Calculated properties

Task: estimate the DFT-r2SCAN result for WFe2B4 (space group Immm).
Answer: nearest-neighbour spacing d(B–B) 1.78 Å, Fe–B nearest-neighbor distance 2.10 Å and W–B nearest-neighbor distance 2.34 Å